DFT results

As1 Cu1 Si1 Zr1 in P4/nmm, dilute boron at the silicon position (BSi); r2SCAN (remark: with a chemical potential of 0.0 eV for the replaced atom); E<sub>sol</sub> relative to the pure solute element 1.71 eV
Ge1 Si3 Ti2 in C222<sub>1</sub>, isolated Fe solute atom; r2SCAN (remark: it replaces Ti; with a chemical potential of -1.54 eV for the replaced atom); E<sub>sol</sub> relative to the pure solute element 0.57 eV
η′-Cu<sub>6</sub>Sn<sub>5</sub>, isolated As solute atom; r2SCAN (remark: it replaces Sn; with a chemical potential of 0.0 eV for the replaced atom); E<sub>sol</sub> relative to the pure solute element 0.15 eV
rhombohedral B<sub>13</sub>C<sub>2</sub>, dilute oxygen at the carbon position (OC); r2SCAN (remark: with a chemical potential of -0.69 eV for the replaced atom); E<sub>sol</sub> relative to the pure solute element -3.78 eV
Ba2 Ir1 O4 in I4/mmm, dilute boron at the oxygen position (BO); r2SCAN (remark: with a chemical potential of -1.77 eV for the replaced atom); E<sub>sol</sub> relative to the pure solute element 0.06 eV
Rh1 Tb1 Zn1 in Pnma, isolated Mn solute atom; r2SCAN (remark: it replaces Zn; with a chemical potential of -0.47 eV for the replaced atom); E<sub>sol</sub> relative to the pure solute element -0.01 eV
niobium mononitride in Fm-3m, isolated Sn solute atom; r2SCAN (remark: it replaces Nb; with a chemical potential of -0.69 eV for the replaced atom); E<sub>sol</sub> relative to the pure solute element 3.30 eV
δ-tungsten mononitride in P-6m2, isolated Cu solute atom; r2SCAN (remark: it replaces W; with a chemical potential of 0.0 eV for the replaced atom); E<sub>sol</sub> relative to the pure solute element -0.96 eV
As1 Nb1 Si1 in P4/nmm, isolated Se solute atom; r2SCAN (remark: it replaces As; with a chemical potential of -0.63 eV for the replaced atom); E<sub>sol</sub> relative to the pure solute element -0.68 eV
Nb4Ni2N in Fd-3m, dilute Cu solute; r2SCAN (remark: it replaces Ni; with a chemical potential of -0.68 eV for the replaced atom); E<sub>sol</sub> relative to the pure solute element -0.32 eV
B2 ruthenium monosilicide, isolated Sc solute atom; r2SCAN (remark: it replaces Si; with a chemical potential of -1.3 eV for the replaced atom); E<sub>sol</sub> relative to the pure solute element -2.40 eV
B2 FeCo in Pm-3m, isolated Bi solute atom; r2SCAN (remark: it replaces Fe; with a chemical potential of -0.43 eV for the replaced atom); E<sub>sol</sub> relative to the pure solute element 2.57 eV
EuCo2As2 in I4/mmm, dilute Al solute; r2SCAN (remark: it replaces As; with a chemical potential of -0.58 eV for the replaced atom); E<sub>sol</sub> relative to the pure solute element 0.33 eV
3R-NbSe2 in R3m, dilute Ta solute; r2SCAN+rVV10 (remark: it replaces Nb; with a chemical potential of -2.66 eV for the replaced atom); E<sub>sol</sub> relative to the pure solute element -2.47 eV
distrontium rhodate in I4/mmm, isolated La solute atom; r2SCAN (remark: it replaces Sr; with a chemical potential of -5.11 eV for the replaced atom); E<sub>sol</sub> relative to the pure solute element -7.73 eV
Al3 La1 Ni2 in Cmcm, isolated Ca solute atom; r2SCAN (remark: it replaces La; with a chemical potential of -0.64 eV for the replaced atom); E<sub>sol</sub> relative to the pure solute element 0.00 eV